Computed values

When a surface N atom (bonded to N and 2 Si; 0.1 Å below the adsorbate-free surface's top heavy atom; one of 2 alike) beside intact adsorbed O3 on bare β-Si$_3$N$_4$ (10$\bar{1}$0) surface (adsorbed at an areal density of 0.76/nm²) is calculated with r²SCAN on r²SCAN+rVV10 geometries (remark: a bond of the surface opens), the Bader charge of N (ground state) is -1.50 e and the range of the initial-state N 1s shifts over the like atoms (highest less lowest) is 0.09 eV. When F on N's site next to Sc on Ga's site in wurtzite GaN (P63mc) (charge 0) is calculated with DFT (r2SCAN), the Bader charge of N (one atom 3.0 Å from the defect's centre) is -1.59 e, the Bader charge of Ga (one atom 3.1 Å from the defect's centre) is 1.62 e, the Bader charge of Ga (one atom 3.2 Å from the defect's centre) is 1.60 e, the Bader charge of N (mean over 2 atoms 3.5 Å from the defect's centre) is -1.60 e, the Bader charge of Ga (one atom 3.6 Å from the defect's centre) is 1.63 e and the Bader charge of N (one atom 3.6 Å from the defect's centre) is -1.61 e.